a dielectric-dependent hybrid + spin-orbit coupling predicts that the BiScO3–NaTaxNb1−xO3 (x = 0.5) heterointerface grown on KTaO3(001) (remark: this method failed a lab check: barrier for electrons) has an electron barrier from BiScO3 into NaTa0.5Nb0.5O3 of -0.686 eV.